First-principles data

Crystal & Symmetry & Functional & Energy of mixing from Pt and Ir in the Fm-3m structure [meV/atom] \\
\hline
IrPt & P4/mmm & PET-OMat-S (machine-learned potential) & 99.92 \\